First-principles data

Compound	Symmetry	Theory	Distance to the next valence band [eV]
Ac2Cs3LaTe6	#12	r²SCAN+rVV10	0.00
F15YZr3	#2	r2SCAN	0.01
AgP2Se6Y	#163	r²SCAN+rVV10	0.00
C8H10O4	#14	r²SCAN+rVV10	0.00
Cl8Cs5Rb3	#166	r²SCAN+rVV10	0.00
Br6Rb3Sn	#148	r²SCAN+rVV10	1.30
C6H8CdN10O2	Fdd2	r²SCAN+rVV10	0.00
CuPtSbSe3	P212121	r2SCAN	0.00
Br2I2PbTl2	#139	r²SCAN+rVV10	0.79
Ca6N3HCl2	P-3m1	r2SCAN	0.00
lutetium(III) oxide (Lu2O3)	#167	r2SCAN	0.00
RbNaHfBr6	P-31c	r²SCAN+rVV10	0.00
Li3PaS6Sn2	#12	r2SCAN	1.14
CuIrSnZr	#216	r2SCAN	0.00
lead zirconium oxide (PbZrO3)	#38	r2SCAN	0.75
Br5Cs2FPb2	#38	r²SCAN+rVV10	0.97
sodium tetrachlorobismuthate (NaBiCl4)	#15	r²SCAN+rVV10	0.00
CsYI4	C2/c	r²SCAN+rVV10	0.00
Ba3Sn2Sr	#72	r2SCAN	0.00
AgBr4Li2Rb	#121	r²SCAN+rVV10	0.00
C8H20N2O4	P-1	r²SCAN+rVV10	0.00
BrCaCl2Rb	#123	r²SCAN+rVV10	0.00
sellaite (magnesium difluoride)	-	r2SCAN	0.25
CuLaO3	#57	r2SCAN	0.00
Nb3SBrCl6	P3m1	r²SCAN+rVV10	0.02
C11H17ClO2	#2	r²SCAN+rVV10	0.07
C11H9N3O4	#11	r²SCAN+rVV10	0.00
γ-silver tungsten oxide	#227	r2SCAN	0.00
AtO2RaSb	#63	r²SCAN+rVV10	0.34
aluminium monoxycarbide (Al2CO)	#33	r2SCAN	0.00
I2S2Sr3	#12	r²SCAN+rVV10	0.00
RbTl3I4	Cmmm	r²SCAN+rVV10	0.69